DFT results

According to HSE06 ΔSCF on r2SCAN+rVV10 geometries, a surface In atom (bonded to 5 O, and to Cl of the adsorbate; 0.9 Å below the adsorbate-free surface's top heavy atom) beside intact adsorbed HfCl4 on uncovered (111) face of In₂O₃ in its bixbyite form (0.56 nm⁻² coverage) (remark: its lab check passed, but had no case like this; partly dissociated, with a bond stretched by over 18%; its calibration, in a metal, may not carry over; at best metastable, as a reacted form is lower) has a core-level In 3d5/2 binding energy (from the vacuum level of the adsorbate-free surface, calibrated to one measured line) of 449.59 eV.